Computed values

Mo1 S1 Se1 (Cm), (100) plane strained biaxially by +1.5%, remaining dimensions unchanged
functional: SevenNet-l3i5+D3(BJ) (machine-learned potential)
strain energy per atom: 5.834 meV/atom
average in-plane stress (σxx + σyy)/2 (tensile > 0): 3.222 GPa

Ge1 N8 Si4 Sn1 (Pm), [100] axis strained uniaxially by -2.4%
functional: PET-OMAD-S (machine-learned potential)
strain energy per atom: 3.657 meV/atom
longitudinal stress in uniaxial tension (+) or compression (−): -4.079 GPa

Bi1 Sb1 Se1 Te2, two-dimensional structure, isotropic in-plane strain of -1.5%
functional: PBEsol
strain energy per atom: 3.992 meV/atom
mean normal membrane stress (tension positive): -1.296 N/m

Ga2 In1 N6 Sc3 (P3m1), (0001) plane strained biaxially by -3.6%, remaining dimensions unchanged
functional: r2SCAN
remark: doubtful: two programs disagree under PBEsol
strain energy per atom: 53.00 meV/atom

C1 N1 Nb2 (P4/mmm), +4.5% [100] uniaxial strain, lateral dimensions fixed
functional: PET-OMat-S (machine-learned potential)
strain energy per atom: 28.56 meV/atom
longitudinal stress in uniaxial tension (+) or compression (−): 17.32 GPa

ordered Cd0.8Hg0.2S (Imm2), +3% (001) biaxial strain
functional: Stillinger-Weber (force field)
strain energy per atom: 14.77 meV/atom
average in-plane stress (σxx + σyy)/2 (tensile > 0): 3.054 GPa

Ge1 O6 Si1 Sn1 (P1), -4.5% (001) biaxial strain
functional: rigid-ion Morse (force field)
strain energy per atom: 10.60 meV/atom
average in-plane stress (σxx + σyy)/2 (tensile > 0): -2.395 GPa

Lu1 Na1 S2 (R-3m), [1-100] axis strained uniaxially by +1.5%
functional: PBEsol
strain energy per atom: 1.427 meV/atom
longitudinal stress in uniaxial tension (+) or compression (−): 1.523 GPa

ordered NiGe0.5Si0.5 (P2_1/m), [100] axis strained uniaxially by +1.2%
functional: PBEsol
remark: doubtful
strain energy per atom: 1.030 meV/atom

Cu3Zn2 (R-3m), +3% biaxial strain in the (0001) plane
functional: PET-OMAD-S (machine-learned potential)
strain energy per atom: 12.82 meV/atom
average in-plane stress (σxx + σyy)/2 (tensile > 0): 5.064 GPa

ordered PbSe0.2Te0.8 (R-3m), [11-20] axis strained uniaxially by -3%
functional: GFN1-xTB (tight binding)
strain energy per atom: 4.509 meV/atom
longitudinal stress in uniaxial tension (+) or compression (−): -1.600 GPa

La1 O7 Rb1 Ta2 (P4/mmm), +1% (110) biaxial strain
functional: r2SCAN
strain energy per atom: 1.279 meV/atom
average in-plane stress (σxx + σyy)/2 (tensile > 0): 1.575 GPa

perovskite KZnF3 (Pm-3m), +2% [001] uniaxial strain, lateral dimensions fixed
functional: PBE+D3
strain energy per atom: 1.901 meV/atom
longitudinal stress in uniaxial tension (+) or compression (−): 2.081 GPa

ordered Hf0.5Zr0.5Se2, two-dimensional structure, isotropic in-plane strain of +3%
functional: PET-OMAD-S (machine-learned potential)
strain energy per atom: 14.82 meV/atom
mean normal membrane stress (tension positive): 1.897 N/m

rock-salt YN, [110] axis strained uniaxially by -1.6%
functional: RPBE
strain energy per atom: 3.400 meV/atom
longitudinal stress in uniaxial tension (+) or compression (−): -4.619 GPa

rock-salt LiF, [001] axis strained uniaxially by -0.5%
functional: PBEsol+D3
strain energy per atom: 0.109 meV/atom
longitudinal stress in uniaxial tension (+) or compression (−): -0.862 GPa